Formula & Symmetry & Case & Theory & Remark & Result \\
\hline
amorphous SiO2 with 1.4 free OH per nm² & - & one impact of a neutral 25 eV Cl atom, incident along the normal, on a line that passes 0.34 Å from O 0.6 Å below the top and 1.46 Å from Si 1.2 Å below the top, slab at 0 K, at the moment of the greatest force on the projectile & r2SCAN+rVV10 on r2SCAN geometries & not checked against measurements; one trajectory, not a mean; a learned potential made the glass & relative potential energy (reference: substrate at rest, projectile far from the surface) 8.38 eV \\
amorphous mixed oxide of indium, gallium and zinc in the atomic proportions 3:1:2 & - & O atom (neighbours Ga at 1.93 Å (which has 4 O), Zn at 1.98 Å (4 O), In at 2.27 Å (5 O), In at 2.31 Å (6 O); 2.77 Å from the defect) at an O vacancy (charge +2; the missing O was bonded to 2 In, 1 Ga and 1 Zn; nearest metals In at 1.9 Å, Ga at 2.0 Å, In at 2.6 Å, In at 2.9 Å and Zn at 3.2 Å) & r2SCAN & such values missed their lab check; a learned potential made the glass; includes a lasting rearrangement of the glass & C_Q (e²qQ/h) of ¹⁷O 3.06 MHz; quadrupole asymmetry parameter η 0.19 \\
surface decomposition of PH$_2$* to PH* + H* on the Al termination of NiAl(100) & - & - & optB88-vdW//rev-vdW-DF2 & not checked against measurements & energy change of the surface reaction, each species adsorbed on its own -0.84 eV \\
SiHCl$_3$(ads) → SiCl$_3$(ads) + H(ads) on Si-terminated IrSi(011), axes b < a < c, at an Cl precoverage of 7.6 nm⁻² & - & surface cell area 1.57 nm² & RPBE//rev-vdW-DF2 & the layer rearranges into a higher form than its reference, and a lower one may exist; the reactant is unbound in this method, so this means little & E$_a$ from the adsorbed reactant 2.78 eV \\
aqueous Ti(OH)$_3$-OTi(OH)$_3$ + HF reaction (Ti–O cleavage, TiO$_2$ cluster model) & - & 1 extra explicit water, etchant concentration 1 mol dm⁻³, route on which the metal binds the new group first & B3LYP-D4/C-PCM & this method missed its lab check; the metal has fewer neighbors than in many solids, so may react far more easily than its film; the metal may hold too few waters; ωB97M-V's barriers on metals are below measured ones; forms with a further bridge, which can be much lower, were left out & rise in G at 25 °C evaluated between the same two points as the ωB97M-V barrier 48.8 kJ mol⁻¹ \\
zincblende BAs & - & H–Si complex ($\mathrm{H_{i}}$–$\mathrm{Si_{As}}$), energetically preferred configuration in each charge state & DD-r2SCAN & not checked against measurements & Ω$_{rel}$ at q = 0 4.6 Å³; min. slope of formation energy vs. (001) biaxial tensile strain across orientational variants of the defect, charge 0 -68 meV/%; max. slope of formation energy vs. (001) biaxial tensile strain across orientational variants of the defect, charge 0 -55 meV/%; dE_f/dε for uniaxial stress ∥ [110] (ε > 0 in tension, q = 0, min. over orientations) -60 meV/%; strain sensitivity of the defect formation energy under [110] uniaxial tensile stress, signed maximum over orientations (q = 0) -7 meV/% \\
tetragonal HfO$_2$ & - & substitutional Mg on the Hf site & DD-RSH-CAM & - & off-centre displacement of the Mg atom at charge +2 0.30 Å; off-centre displacement of the Mg atom at charge 0 0.18 Å \\
Mo(CH$_2$CHCHCH$_2$)$_3$* → Mo(CH$_2$CHCHCH$_2$)$_2$(CH$_2$CHCHCH)* + H* on Mo(110) already carrying 1.7 × 10¹⁴ CH$_2$CHCHCH$_2$/cm² & - & surface cell area 1.75 nm² & rev-vdW-DF2 & - & C-H bond length in the transition state (breaking bond) 1.56 Å; ν$_{imag}$ of the transition state (magnitude, slab frozen) 656 1/cm; net adsorbate charge at the transition state from Bader analysis -3.17 e; ZPE difference between transition state and initial state -0.12 eV \\
interstitial H in amorphous InGaZnO4 of low density (4.75 g/cm³) & - & - & HSE06 & a learned potential made the glass; not checked against measurements; in r2SCAN it would probably ionise first at some sites; a larger cell would probably lower r2SCAN's barrier at some sites & σ$_{sites}$ of the minimum single-hop barrier for H moving from a metal to a hydroxyl, q = -1 0.35 eV \\
surface-bound CH$_3$N(CH$_3$)CH$_2$CH$_2$NCH on aluminum-terminated Ni$_2$Al$_3$(10-11) & - & - & rev-vdW-DF2 & - & adsorbate net charge from Bader charge analysis -2.39 e; change in work function due to adsorption of one adsorbate per 1.21 nm² -0.99 eV; ω$_{max}$ of the adsorbate (harmonic) 3022 1/cm \\
diamond (C) & - & Fe on a lattice site, energetically preferred configuration in each charge state & DD-r2SCAN & - & lowest eigenvalue of the elastic dipole tensor in charge state -1, with the Fermi level at the VBM (positive for lattice expansion) 21.6 eV; intermediate principal value of the elastic dipole tensor (positive = expansive) for charge state -1, Fermi level at the VBM 21.6 eV; elastic dipole tensor, max. principal value (q = -1, E$_F$ at VBM, > 0 for expansion) 33.3 eV \\
Ru & P6$_3$/mmc, No. 194 & substitutional-interstitial Cu-O pair (Cu on the Ru site), supercell of 96 sites, pair distance 3.10 Å, 2 shared host neighbours, O with 4 neighbouring Ru & r2SCAN & not checked against measurements; the interaction reaches far, so further shells and periodic images may matter & binding energy E$_b$ (positive values indicate an attractive interaction) 0.139 eV \\
zinc blende AlN with Mg on 12.5% of the cation sites and Ge on 12.5% of the cation sites & - & stress-free, one quasi-random Al36Mg6Ge6N48 cell & r2SCAN+rVV10 & - & effective coordination number of N 3.9; average first-shell bond length of N 1.900 Å \\
(10-14)-oriented MnCl$_2$ surface & - & top Mn atom (originally bonded to 5 Cl) carrying 2 PEt3, 1.58 nm² surface cell & r2SCAN+rVV10 & a state may be metastable & q$_{Bader}$(Mn) 1.29 e; total net charge on the ligands (Bader) 0.26 e; distance the Mn atom is displaced outwards 1.44 Å; shortest manganese–surface bond length 2.40 Å; no. of Mn-surface bonds left 2 \\
Si$_{0.5}$Ge$_{0.5}$(100)-2×1 capped with one F per dimer atom & - & etch step (*Si)2SiF2 + F(g) → (*Si)SiF3 + *Si• (F• breaking the Si-Si back bond; once the site has reacted with 1 F2), initial Si coordination: F at 1.59, F at 1.59, Si at 2.34, Si at 2.35 Å, lateral cell area 1.22 nm² & r2SCAN+rVV10 & this method missed its lab check on barriers; no saddle was found; one random arrangement of the alloy; semilocal DFT tends to lower or remove radicals' barriers & E$_{TS}$ − E$_{IS}$ 0.00 eV \\
4H-SiC(0001)/Al$_2$O$_3$ interface structure & - & Al atom (bonded to 1 H at 1.52 Å and 3 O at 1.74 to 1.80 Å; bonded to the added H; 2.4 Å into the amorphous Al2O3 from the interface at the Si face (0001) of 4H-SiC) at interstitial H (charge -1; 2.9 Å into the amorphous Al2O3 from the interface at the Si face (0001) of 4H-SiC) in a stack & PBEsol ΔSCF on HSE06 geometries & atoms' shifts narrowly missed their lab check; one small model of the interface; includes a wider rearrangement of the stack; the frozen core made Al's shifts 12% off in test molecules & Al 2p core-level shift (CLS) referenced to the same atom in the defect-free cell -1.45 eV; Al 2p ΔBE, initial-state part (with defect minus without, same atom) -1.38 eV; core-hole screening contribution to the Al 2p shift with respect to the same atom in the absence of the defect -0.07 eV \\
the reaction Rh(CH2CHCH2)(CO)2* → Rh(CO)2* + CH2CHCH2* on Rh(211) precovered with 11.2 H per nm² & - & 1.07 nm² cell & harmonic transition-state theory on rev-vdW-DF2 & this method missed its lab check on clean surfaces' barriers; may be too fast, as any rise to the separated fragments isn't counted & log10 of the forward rate constant in s⁻¹ at 200 °C 8.8; log10 of the forward rate constant in s⁻¹ at 300 °C 9.6; log10 of the forward rate constant in s⁻¹ at 400 °C 10.2; log₁₀ of the reaction probability per gas-surface collision at 300 °C, without blocking by the layer 0.0 \\
N-modified Cu(111) (4.6 N nm⁻² added to the bare surface) & - & recoil ejection of CuN from the surface, CuN incl. shared ligands, outward surface-normal recoil of 8.228 eV (one trajectory), 8 Cu-Cu, 1 Cu-N, 3 N-Cu surface bonds, Cu 0.27 Å below the top atom, 0.66 nm² cell, 0 K, fragment: kicked atoms plus attached ligands, detached ones removed & r2SCAN molecular dynamics & - & height gained by the departing fragment at t = 148.95 fs 3.51 Å; height gained by the departing fragment at t = 174.22 fs 4.52 Å; height gained by the departing fragment at t = 177.02 fs 4.56 Å \\
rock salt GaN with Li on 12.5% of the cation sites and P on 12.5% of the cation sites & - & stress-free, one quasi-random Ga36Li6P6N48 cell & r2SCAN+rVV10 & - & average Bader charge per Ga atom 1.73 e; average Bader charge per P atom 3.10 e; average Bader charge per Li atom 0.89 e; average Bader charge per N atom -1.79 e \\
bare cubic TaN(100), distorted & - & O atom (bonded to C and Ti, and to Ta of the surface; one of 4 alike) of intact adsorbed Ti(OiPr)4, coverage 0.65 per nm² & PBEsol ΔSCF on r2SCAN+rVV10 geometries & not checked against measurements; the thin slab distorts; the surface is metastable, as it has a lower form; the slab is probably too thin, so it may be 0.4 eV off; the hole is probably overscreened in this small cell & core-level O 1s binding-energy shift (relative to O bonded to C and Ti in gaseous Ti(OiPr)4, after adding the adsorbate-free surface's work function) -0.74 eV \\
Ga dangling bond (backed by two As and one O) with Ge in place of the Ga near the interface of Al2O3 on cation-terminated In0.5Ga0.5As(001) & - & in the In$_{0.5}$Ga$_{0.5}$As layer, 0.3 Å from its lower cation-terminated (001) boundary with Al$_2$O$_3$ (interface 2) & HSE06 & one site in one model; one charge is only metastable; the defect moves or rebonds away from this site; this method missed its lab check & defect transition level (0/-2) above E$_V$ of In$_{0.5}$Ga$_{0.5}$As 1.46 eV; defect transition level (-1/-2) above E$_V$ of In$_{0.5}$Ga$_{0.5}$As 0.98 eV \\
amorphous mixed oxide of indium, gallium and zinc in the atomic proportions 1:2:1 & - & O atom (bonded to 3 In and 1 Zn; 3.13 Å from the defect) at an O vacancy with one H 3.3 Å away (charge -1; as H on metal; the missing O was bonded to 2 Ga and 1 Zn; the metals nearest to the vacant site are In at 1.5 Å, Ga at 1.8 Å, Zn at 2.1 Å, In at 3.2 Å and Ga at 3.3 Å) & r2SCAN & not checked against measurements; a learned potential made the glass; metals trap two of the electrons, and in HSE06 such forms are almost never as stable as charge +1; without the cell's charged background, about 0.2 eV higher per unit of positive charge; with the core hole its sign may differ & initial-state O 1s core-level binding energy shift relative to the O average in the defect-free film -0.37 eV; defect-induced initial-state shift in the O 1s binding energy of the same atom -0.24 eV \\
monoclinic ZrO$_2$ & - & Mg–Cl complex ($\mathrm{Mg_{Zr}}$–$\mathrm{Cl_{O}}$), charge 0, spin 1/2, on the O site with 3 Zr at a mean 2.09 Å, about C1 symmetry, nucleus: Mg with 5 O at 1.95 to 2.45 Å and 1 Cl at 2.34 Å, part of the defect, 2.33 Å from the atom with the most spin & r2SCAN on HSE06 geometries & this charge is never the stable one; the isotropic part lacks core polarization & ²⁵Mg Fermi contact term a$_{iso}$ 1.06 MHz; anisotropic ²⁵Mg hyperfine coupling constant b (A∥ = a + 2b) -0.20 MHz \\
wurtzite AlN & - & vacancy–Zn complex ($\mathrm{V_{N}}$–$\mathrm{Zn_{Al}}$), spin magnetic moments of 0 and 1 μB in charge states 0 and -1, respectively & HSE06 & such barriers missed their lab check, and real ones can be far lower & E$_b$,n (classical, CC diagram, q = 0 before capture) 0.00 eV; Marcus-theory energy barrier to electron capture, initial charge 0 0.01 eV \\